Calculated properties

Crystal, Symmetry, Case, Theory, Remark, CQ(⁶⁹Ga) [MHz], Voronoi spin population of the atom [electrons]
wurtzite GaN, P6₃mc, "complex of As at the N position and F at the N position (As_N–F_N), charge +1, spin 1/2, about C1 symmetry, nucleus: Ga with 4 N at 1.94 to 1.96 Å, 3.15 Å from the atom with the most spin", r2SCAN on HSE06 geometries, this charge is never the stable one, 5.38, 0.007